Compound & Space group & Theory & Bulk modulus [GPa] \\
\hline
orthorhombic ordered BaS0.25Se0.75 & Pmmm, no. 47 & DFT (PBEsol) & 42 \\